Formula, Symmetry, Method, Formation energy from the elements [eV atom⁻¹], experiment
NaAlTe2, I4/mcm, r²SCAN+rVV10, -0.81, -
Mg3Ga2P4, #55, r²SCAN, -0.50, -
CaNd2Te4, #122, r²SCAN+rVV10, -1.76, -
Hf2N, R-3m, rev-vdW-DF2, -1.26, -
Lu7ThV5Re2OsB32, #6, r²SCAN, -0.75, -
ZrSnGe2Se6, P312, r²SCAN+rVV10, -0.67, -
MnPt3O4, Pm-3n, r²SCAN+U, -0.81, -
Bi12WMo3Te2O36, #1, r²SCAN, -1.58, -
Pt2TiO6, Pnma, r²SCAN+U, -1.52, -
YRhSe2S, #62, HSE06+D3, -1.52, -
Y2CF2, R-3m, r²SCAN, -2.65, -
TlBaNbO4, #19, r²SCAN, -2.62, -
SnO2, Pbcn, r²SCAN, -1.86, "SnO2 (cassiterite, P42/mnm): formation enthalpy = -577.63 kJ/mol (298 K)"
NaLa2FeO6, P21/c, r²SCAN+U, -2.66, -
BaFeO3, I4/mmm, r²SCAN, -2.21, -
LiRuGa2, Fm-3m, r²SCAN, -0.36, -